compound	space group	method	arithmetic mean of the Voigt and Reuss shear moduli [GPa]	polycrystalline Young's modulus (Hill) [GPa]	Poisson's ratio (Voigt–Reuss–Hill average)	Vickers hardness H_V from an empirical formula [GPa]	polycrystalline longitudinal elastic wave velocity v_l [km/s]	speed of sound (shear waves, polycrystal) [km/s]
Al3NPAs	Imm2	PET-OMAD-S (machine-learned potential)	46.86	121.6	0.297	7.076	7.066	3.796